Calculated properties

ZrHfO4 [Pc], substitutional carbon impurity at the oxygen site (CO), 2Hf+2Zr-coordinated O site (mean 2.19 Å), net spin polarization 1 μB in the +3 charge state and 0 μB in the +2 charge state | DD-r²SCAN (remark: it has rearranged away from the named sites; such values missed their lab check) | relaxation energy in charge state +3, from the equilibrium geometry of charge state +2: 1.20 eV | Huang-Rhys parameter for charge state +3, from the relaxed geometry of charge state +2: 33 | effective vibrational quantum ħΩ at charge +3 along the generalized coordinate Q between charge states +3 and +2: 31 meV | relaxation energy in charge state +2, from the equilibrium geometry of charge state +3: 1.13 eV | Huang-Rhys parameter for charge state +2, from the relaxed geometry of charge state +3: 33 | effective vibrational quantum ħΩ at charge +2 along the generalized coordinate Q between charge states +3 and +2: 29 meV
Co(tmeda)(CH3)Cl adsorbed on Co(0001), tmeda: tetramethylethylenediamine | r²SCAN+rVV10//rev-vdW-DF2 (remark: the same calculation in rev-vdW-DF2 missed its lab check; some starts fell apart, so it may be short-lived) | E_f [Co(s)/CH4(g)/NH3(g)/HCl(g)/H2(g) references]: 4.34 eV
α-cristobalite SiO2(101) with a single-silanol density of 4.9 nm⁻², band of the O-H stretch of weakly hydrogen-bonded OH bonded to Si (the lower in wavenumber of 2 such; one mode per cell) at the reacting site after the step O-Hf(C5H5)(OH)2* + H2O → O-Hf(OH)3* + CpH (earlier: HfCp(NMe2)3 binds at O-H and loses NMe2 as HNMe2, then H2O replaces the grafted group's NMe2 with OH, releasing HNMe2 (twice)), in-plane cell area of 1.6 nm² | r²SCAN+rVV10 (remark: the product may have lower forms) | average bond length for the stretching mode: 0.968 angstrom | Cartesian force constant of the bonded pair projected onto the bond axis: 47.5 eV/Å² | hydrogen-to-oxygen distance in the hydrogen bond: 2.39 angstrom
CH3CH2CH2/Rh(100) | r²SCAN+rVV10//rev-vdW-DF2 (remark: the same calculation in rev-vdW-DF2 missed its lab check) | formation energy with CH4(g) and H2(g) as reference states: 1.38 eV
a free-standing (110) film of 10 cation layers cut from zinc blende (F-43m) GaN, indexed on a 4.5 × 4.5 × 4.5 Å cell, 2×2 cell, with 3 HF taken up on each face per 57 Å² cell | r²SCAN+rVV10 (remark: not checked against measurements) | average bond length in cation layer 1 from the surface (averaged over both surfaces): 1.882 angstrom | average bond length in cation layer 2 from the surface (averaged over both surfaces): 1.946 angstrom | average bond length in cation layer 3 from the surface (averaged over both surfaces): 1.950 angstrom | average bond length in cation layer 4 from the surface (averaged over both surfaces): 1.948 angstrom | average bond length in cation layer 5 from the surface (averaged over both surfaces): 1.948 angstrom
bare (100)-oriented MgO surface, ordered monolayer of the sulfonic acid C4H10O3S (R-SO3H → RSO3* + H*, R = butyl, H* on a surface anion), surface density 4.55 molecules per nm², 2 in each cell | r²SCAN+rVV10 on rev-vdW-DF2 geometries (remark: not checked against measurements) | SAM formation energy per molecule vs the unfunctionalized surface and gas-phase precursor (negative if exothermic): -2.47 eV
2nd TS for Si-Ge cleavage with OH⁻(aq) as the etching species and the SiF3-Ge(SiH3)3 cluster standing in for SiGe, 3 further explicit waters, etchant at 1 mol/L, associative path; at this point: Si-Ge breaks | B3LYP-D4/C-PCM | Si–Ge(leaving group) distance: 3.230 angstrom | unsigned wavenumber of the imaginary mode: 56 1/cm
Al2O3 film on the Ga-terminated GaAs(001) substrate, O atom (bonded to 1 Al at 1.76 Å, 1 Ga at 1.85 Å and 1 Mg at 1.99 Å; bonded to the added Mg; 0.5 Å into the amorphous Al2O3 from the interface) at a Ga dangling bond (backed by two As and one O) with Mg in place of the Ga (charge 0; at the interface) in a stack | HSE06 ΔSCF (remark: atoms' shifts narrowly missed their lab check; one small model of the interface; includes a wider rearrangement of the stack; atoms move off their sites; the defect has rebonded away from its first site) | O 1s binding energy shift relative to the average inside the defect-free amorphous Al2O3: -1.74 eV
wurtzite AlN [P63mc], C on N's site next to C on N's site, charge -1, spin 1/2, about Cs symmetry, nucleus: C with 4 Al at 1.91 to 1.96 Å, part of the defect, 2.99 Å from the atom with the most spin | hybrid DFT (HSE06) | ¹³C Fermi contact term a: 44.3 MHz | axial component b of the carbon-13 hyperfine tensor (A∥ = a + 2b): 34.1 MHz | ∫(ρ↑ − ρ↓) dV over the atom's Voronoi cell: 0.360 electrons | site-projected net spin of s character (PAW sphere): 0.013 electrons | PAW-sphere p spin population of the atom: 0.195 electrons
c-BN, substitutional carbon impurity at the nitrogen site paired with a substitutional carbon impurity at the nitrogen site (CN–CN), lowest formation energy configuration for each q | DD-r²SCAN (remark: not checked against measurements) | relaxation volume (charge state -1, electron reservoir at the VBM): 4.0 Å³ | Ω_rel for q = -1 with EF at the conduction-band minimum: 3.4 Å³ | minimum dE_f/dε over defect orientations for biaxial tensile strain in the (001) plane, q = -1, EF at the VBM: -200 meV/% | max. slope of formation energy vs. (001) biaxial tensile strain across orientational variants of the defect, q = -1, EF = VBM: -82 meV/% | dE_f/dε for uniaxial stress ∥ [110] (ε > 0 in tension, q = -1, EF = E_VBM, min. over orientations): -101 meV/% | formation energy change per unit tensile strain under [110] uniaxial stress, highest value over orientations, q = -1, EF at the valence band maximum: 10 meV/%
N2H4(ads) on Ru(10-15) precovered with cyclopentadienyl (Cp) groups at 1.8 per nm², in-plane cell area 1.69 nm² | rev-vdW-DF2 (remark: this method missed its lab check on clean surfaces; the clean surface's cell may differ in width) | shift in adsorption energy vs. the clean surface (positive if weaker): 0.31 eV
amorphous In-Ga oxide (In:Ga = 3:1), In atom (bonded to 5 O at 2.06 to 2.20 Å), defect-free, quenched sample 7 | LAK on r²SCAN geometries (remark: such values missed their lab check, which had only other elements; a learned potential made the glass) | QCC C_Q for In-115: -158 MHz
zinc-blende GaAs [F-43m], Nb on Ga's site, net spin 1 μB at charge +1 and 2 μB at charge 0 | hybrid DFT (HSE06) (remark: such energies were too low in their lab check) | Eem^vert (e⁻ capture, initial q = +1): 0.98 eV | vertical excitation energy from the defect level to the CBM, initial charge state 0: 1.19 eV | vertical optical emission energy, defect to valence band, charge 0 before capture: 0.16 eV | vertical photoionization energy for hole emission from charge state +1: 0.37 eV
aqueous-phase scission of the silicon–oxygen bond in Si(OH)3-OSi(OSiH3)3 (a molecular model for SiO2) by H3PO4, with 3 extra explicit water molecules and 1 M etchant, via an associative route | B3LYP-D4/C-PCM (remark: this method missed its lab check) | Gibbs free energy rise ΔG (25 °C, between the two barrier-defining points of ωB97M-V): 60.4 kJ/mol
amorphous Ga-Zn-O with Ga:Zn = 1:2, H atom (neighbours Ga at 1.54 Å (which has 3 O); nearest O at 2.68 and 2.73 Å; H at 2.07 Å) at an O vacancy holding two H (charge 0; as two H on metals; the missing O was bonded to 1 Ga and 3 Zn; nearest metals Zn at 2.0 Å, Ga at 2.2 Å, Zn at 2.3 Å, Zn at 2.3 Å and Ga at 3.3 Å) | LAK on r²SCAN geometries (remark: such values missed their lab check, which had only other elements; a learned potential made the glass) | C_Q(²H): 0.088 MHz | asymmetry parameter η of the electric field gradient tensor: 0.04
ZrSiO4 [I41/amd], Al on Si's site, with the pure elements as reservoirs | hybrid DFT (HSE06) (remark: not checked against measurements) | energy of formation for net charge +1 with the electron chemical potential at the VBM: 3.08 eV
H3PO4-promoted aqueous-phase hydrolysis of the Si-O linkage in the Si(OSiH3)2(OH)-OSiH3 cluster representing SiO2, with 3 extra explicit water molecules and 1 M etchant, via an associative route | r²SCAN-D4/SMD//B3LYP-D4 (remark: this method missed its lab check) | Gibbs free energy of association of the separated reactants into the reactant complex at 25 °C: 31.9 kJ/mol
Mo(N(CH3)2)3(SiH3) + SiH3N(CH3)2 product channel of the gas-phase Mo(N(CH3)2)4 + Si2H6 reaction | r²SCAN-D4//ωB97X-D3(BJ) (remark: not checked against measurements; a ground state's spin is unsure) | molar reaction enthalpy ΔrH at T = 298 K: 1.9 kJ/mol
Al(C2H5)2F adsorbate on Ni2Al3(10-11), Al-terminated | detailed balance with unit sticking on RPBE//rev-vdW-DF2 (remark: the same calculation in rev-vdW-DF2 missed its lab check on binding energies) | log₁₀ of the desorption rate coefficient in s⁻¹ at 200 °C: 7.3 | log₁₀ of the desorption rate coefficient in s⁻¹ at 300 °C: 9.1 | log₁₀ of the desorption rate coefficient in s⁻¹ at 400 °C: 10.4
Ta(110) with its terrace covered by 3.3 F per nm², etch step *TaF3 + *F → TaF4(g) (the Ta is an adatom, and takes F from the terrace), surface area of 1.23 nm² per cell | r²SCAN+rVV10 (remark: not checked against measurements; the initial surface has a lower form; the open-shell product is less sure) | reaction energy with the separated products as the final state: 3.79 eV
amorphous 1:1:4 indium-gallium-zinc oxide, Zn atom (bonded to 4 O; to 5 O without the defect; 2.79 Å from the defect) at an O vacancy (charge 0; the missing O was bonded to 2 Ga and 2 Zn; nearest metals Ga at 1.5 Å, Ga at 1.6 Å, Zn at 2.5 Å, Zn at 2.8 Å and Zn at 3.3 Å) | DFT (r2SCAN) (remark: not checked against measurements; a learned potential made the glass; includes a lasting rearrangement of the glass; with the core hole its sign may differ) | initial-state contribution to the Zn 1s binding energy shift from the average over Zn atoms in the defect-free film: 0.21 eV | initial-state Zn 1s core-level shift (CLS) from the same atom's binding energy in the pristine structure: 0.10 eV
orthorhombic Hf0.5Zr0.5O2(100) film on an amorphous SiO2 substrate, Hf atom (bonded to 6 O at 2.06 to 2.30 Å; 2.1 Å from the defect's centre; 4.0 Å into the orthorhombic Hf0.5Zr0.5O2 from the interface) at an O vacancy (charge -2; 4.5 Å into the orthorhombic Hf0.5Zr0.5O2 from the interface) in a stack | r²SCAN ΔSCF on HSE06 geometries (remark: atoms' shifts narrowly missed their lab check; one small model of the interface; the alloy is an ordered stand-in; the frozen core made Hf's shifts 21% too large in test molecules) | Hf 4f BE shift vs. the same atom without the defect: -1.02 eV
Ga dangling bond (backed by three As) with Mg in place of the Ga near the interface of Al2O3 on In0.5Ga0.5As(110), 0.8 Å deep in In0.5Ga0.5As from interface 2, the bottom (110) face of In0.5Ga0.5As in contact with Al2O3 | DFT (r2SCAN) (remark: one site in one model; not checked against measurements) | passivation reaction energy (negative if exothermic) exchanging atoms with hcp Mg and α-Ga (Fermi level at mid-gap of In0.5Ga0.5As): -0.46 eV
tetragonal perovskite TiBaO3, substitutional bromine impurity at the oxygen site (BrO), lattice site of multiplicity 1 and Wyckoff letter b, bonded to 2 Ti, bond lengths averaging 2.05 Å | DD-RSH-CAM (remark: the perfect host is probably unstable at 0 K; this method missed its lab check) | (+/0) CTL above the VBM: 3.50 eV | (+/0) CTL below the CBM: 0.82 eV
amorphous In-Zn-O with In:Zn = 1:2, O atom (bonded to 4 Zn; 2.99 Å from the defect) at an O vacancy holding one H (charge +1; as H on metal; the missing O was bonded to 2 In and 2 Zn; nearest metals Zn at 2.0 Å, In at 2.1 Å, Zn at 2.1 Å, In at 2.5 Å and Zn at 2.9 Å) | DFT (r2SCAN) (remark: not checked against measurements; a learned potential made the glass; without the cell's charged background, about 0.2 eV higher per unit of positive charge; with the core hole its sign may differ) | initial-state contribution to the O 1s binding energy shift from the average over O atoms in the defect-free film: -0.18 eV | initial-state O 1s core-level shift (CLS) from the same atom's binding energy in the pristine structure: 0.11 eV
Al-doped ZnSe (F-43m, 6.25% of Zn sites substituted, 1.4×10²¹ cm⁻³), neutral dopants in a periodic supercell, undoped r2SCAN lattice parameters, without SOC | TASK on r²SCAN geometries (remark: the same calculation in HSE06 missed its lab check) | Burstein–Moss shift of the undoped host at the same electron concentration in the rigid-band approximation: 1.339 eV | optical mass for the same number of electrons added to the frozen bands of the undoped host: 0.431 m0 | bare plasma frequency ωp of the pristine host under rigid-band n-type doping to the same carrier density: 2.10 eV
anatase (TiO2), substitutional bismuth impurity at the titanium site (BiTi), charge 0, spin 1/2, about D2d symmetry, nucleus: Ti with 6 O at 1.89 to 2.04 Å, 3.85 Å from the atom with the most spin, mean of 4 alike | DD-PBE0 on HSE06 geometries (remark: this charge is never the stable one) | A_iso(⁴⁷Ti): 0.46 MHz | ⁴⁷Ti anisotropic hyperfine coupling b (A∥ = a + 2b): 0.45 MHz | ⁴⁷Ti QCC: -22.7 MHz | ∫(ρ↑ − ρ↓) dV over the atom's Voronoi cell: 0.019 electrons
amorphous 1:2:1 indium-gallium-zinc oxide, O atom (bonded to 2 In and 2 Ga; 3.90 Å from the defect) at interstitial H (charge +1; as a hydroxyl; nearest metals Zn at 2.4 Å, Ga at 2.4 Å, In at 2.6 Å, In at 2.6 Å and In at 2.7 Å) | DFT (r2SCAN) (remark: not checked against measurements; a learned potential made the glass; without the cell's charged background, about 0.2 eV higher per unit of positive charge; with the core hole its sign may differ) | initial-state contribution to the O 1s binding energy shift from the average over O atoms in the defect-free film: 0.99 eV | initial-state O 1s core-level shift (CLS) from the same atom's binding energy in the pristine structure: 0.19 eV
gaseous GeF(NH2), name: amidofluorogermanium | binary-encounter-Bethe (BEB) theory on G0W0 levels//ωB97X-D3(BJ) (remark: not checked against measurements) | total electron-impact ionization cross section Q_ion(100 eV): 7.08 Å² | total electron-impact ionization cross section Q_ion(200 eV): 5.79 Å² | total electron-impact ionization cross section Q_ion(500 eV): 3.50 Å² | total electron-impact ionization cross section Q_ion(1000 eV): 2.14 Å²
4H-SiC [P63mc], Al on Si's site next to vanadium (V, which isn't a vacancy) on Si's site, in its lowest form at each charge | DD-r²SCAN (remark: the pair may not be bound; not checked against measurements) | algebraically smallest eigenvalue of Pij, the elastic dipole tensor, in the -2 charge state with EF at the valence-band edge (positive if the crystal expands): 14.1 eV | P2 (principal elastic dipole components ordered P1 ≤ P2 ≤ P3, positive = expansive), q = -2, EF = E_VBM: 14.1 eV | highest elastic dipole principal value for the defect with charge -2, Fermi level at the top of the valence band (expansion positive): 17.3 eV
aq. HO2⁻ oxidation of Si(SiH3)(OH)2-SiH3 (Si-Si bond, Si cluster model), stepwise oxidative pathway, 1 M etchant, 2 added explicit waters | r²SCAN-D4/SMD//B3LYP-D4 (remark: this method missed its lab check) | Gibbs free energy of association of the separated reactants into the reactant complex at 25 °C: -14.2 kJ/mol | ΔG‡(TS1) vs. separated reactants (Si–O formation, 25 °C): 12.3 kJ/mol | Gibbs free energy change for forming the intermediate adduct from the separated reactants at 25 °C: -4.5 kJ/mol | Gibbs free energy change from the separate reactants to transition state 2 (Si–O bond formation, Si–Si and O–O bond rupture, H transfer) at 25 °C: -16.4 kJ/mol | relative Gibbs energy of the post-reaction complex (25 °C, separated reactants as zero): -548.3 kJ/mol
CH3OH* → CH3O* + H* on Ir(211) precovered with 9.1 CO/nm², in-plane cell area 1.09 nm² | harmonic transition-state theory on RPBE//rev-vdW-DF2 (remark: any barrier to entering the layer is left out) | log10 of the probability of reaction per impinging gas molecule at 300 °C, provided the layer does not block it: -15.6